First-principles data

At the RS-DDH level, ScSnRbF₆ [P1] shows a calculated minimum direct band gap of 7.938 eV.
At the DFT (r2SCAN) level, LuB₂C₂ [I4/mcm] shows a DOS within ~0.2 eV of EF of 0.151 states/eV per atom.
At the DFT (PBEsol) level, KTlGeCl5Br [Imm2] shows a volume of 26.1 Å³ per atom.
At the PBEsol+DMFT level, Ti₂Ta₃CN₄ [P6̄m2] shows a calculated E_gap of 0.00 eV.
At the r2SCAN+rVV10 level, Ti₄HfS₄Se₆ [P3m1] (remark: doubtful: it includes the strain energy of another functional's geometry) shows a ΔEf of -1.44 eV atom⁻¹.
At the DFT (r2SCAN) level, Pd₅Os [Cmmm] shows a DOS within ~0.2 eV of EF of 1.129 states/eV per atom.
At the vdW-DF3-opt1 level, GeSi₃ [R3m] (-0.8% equibiaxial strain in (0001)) shows a volume of 20.5 Å³ per atom.
According to evGW0@r2SCAN, Na2K2SSe [P4mm] has a calculated minimum direct band gap of 3.527 eV.
According to DFT (r2SCAN), Zn₃Zr₂Hf [P4/mmm] has a ΔEf of -0.30 eV atom⁻¹.
At the hybrid DFT (HSE06) level, CuCoPd2As2 [P-4m2] shows a ΔEf of -0.26 eV atom⁻¹.
According to MACE-MPA-0 (machine-learned potential), SnHg₇ [Fm3̄m] has a volume of 27.3 Å³ per atom.
According to AM05+SOC, K2Ag4BiAs [Pmm2] (remark: doubtful: it includes the strain energy of another functional's geometry) has a ΔEf of -0.09 eV atom⁻¹.